Compound; Symmetry; System; Functional; Enthalpy of formation [eV/atom]
MgFe4Al8; I4/mmm, no. 139; -; r²SCAN; -0.20
Ag2Fe4Se2S5; C2, no. 5; -; r²SCAN; -0.42
Y2FeRh3; P63/mmc; -; r²SCAN; -0.65
CuGe2P3; Imm2; -; r²SCAN; -0.14
Na3Pb3Bi2; I4122, no. 98; non-spin-polarized; r²SCAN; -0.25
CeIr3B; Pm-3m, no. 221; -; PBE; -0.55
Ca3(SO4)2(TeO3); P1, no. 1; -; r²SCAN; -2.26
Sm4Tl3Si2; Cmmm; -; r²SCAN; -0.61
KNa2Ni3O6; Cm, no. 8; -; r2SCAN+U; -1.30
LiBaPO4; P63, no. 173; -; HSE06; -2.82
Lu2MgTiO6; P21/c; -; r²SCAN; -3.56
MgGe5As2; P-4m2, no. 115; -; rev-vdW-DF2; -0.11